First-principles data

orthorhombic AgInSeTe (space group #24) by PBEsol → maximum zone-centre vibrational frequency of the computational cell 190.0 1/cm, enthalpy of mixing ΔH_mix from the I-42d end members AgInTe2 and AgInSe2 11.87 meV/atom
cubic perovskite F3RbZn by PBEsol → formation energy -2.54 eV atom⁻¹
tetragonal ordered Ta0.5Nb0.5Co2Al3 (space group #139), (100) biaxial strain, ε = +0.5% by r²SCAN (remark: without LO-TO splitting) → maximum zone-center phonon frequency (no LO-TO splitting) 403 1/cm
V3Au2 (space group I4/mmm) by PBEsol → volume 14.5 Å3/atom
rhombohedral Cu2Pd3 (space group #166), P = 8 GPa by r²SCAN+rVV10 → volume 13.0 Å3/atom
L21 Co2FeSn by HSE06 → formation energy -0.23 eV atom⁻¹
10H-SiC (space group P3m1), at 12 GPa by r²SCAN+D4 → calculated direct band gap 3.562 eV [lab value: SiC (cubic, F-43m) at ambient pressure: smallest direct gap = 6.0 eV (300 K)]
δ′-NbN (space group P63/mmc), +0.5% biaxial strain in the (11-20) plane by PBEsol → near-Fermi-level density of states (DOS, window half-width ≈ 0.2 eV) 0.207 states/eV per atom, avg. Fermi velocity v_F 4.604 10⁵ m/s, E(ε) − E(0) 1.108 meV/atom, average in-plane stress (tensile positive) 3.419 GPa
MoPt2Co (space group P4/mmm) by PBEsol → S-wave velocity of the polycrystalline material 2.994 km/s, Debye temperature from elastic constants 412.4 K
tetragonal Al2BaGaSi (space group #107) by PET-MAD-S 1.6 (machine-learned potential) → Hill-averaged shear modulus G_H 32.17 GPa, isotropic Young's modulus in the Voigt–Reuss–Hill (VRH) scheme 80.76 GPa, stiffness matrix element C11 94.07 GPa, stiffness matrix element C12 38.47 GPa, stiffness matrix element C13 43.47 GPa, stiffness matrix element C33 63.54 GPa
Ga3PAsSb (space group C2221), on the lattice of Al3PAsSb by r²SCAN → calculated direct band gap 0.902 eV
rhombohedral Ag4CaSb2 (space group #166) by LDA → volume 20.8 Å3/atom
tetragonal MoNZr (space group #129) by PBEsol → minimum optical phonon frequency ω_min at the Γ point (imaginary modes negative) 135.9 1/cm, basal-plane ρ_e-ph at 300 K 17.80 μΩ·cm, phonon resistivity ρ_ph parallel to c at T = 300 K 17.35 μΩ·cm, EPC constant λ 0.476, electron mean free path λ (300 K) 7.435 nm
rhombohedral B2BaErO6 (space group #148) by PBEsol → volume 13.6 Å3/atom
tetragonal ordered Hg0.8Zn0.2S (space group #119), +1% [100] uniaxial strain, lateral dimensions fixed by Stillinger-Weber (force field) → E(ε) − E(0) 0.842 meV/atom, σ (uniaxial, tension positive) 1.105 GPa
monoclinic InN3Sc2 (space group #12) by r²SCAN+D3(BJ)-ATM → volume 11.7 Å3/atom